* hexagonal boron nitride, Al-for-B substitution complexed with a N vacancy, at the measured lattice, charge 0, spin 1/2, about C2 symmetry, nucleus: B with 2 N at 1.43 Å, with the most spin, mean of 2 alike: HSE06 nuclear quadrupole coupling constant of ¹¹B 3.75 MHz, asymmetry parameter η 0.33, local spin population from Voronoi analysis 0.339 electrons, s contribution to the site's PAW-sphere spin magnetisation 0.053 electrons, site-projected net spin of p character (PAW sphere) 0.153 electrons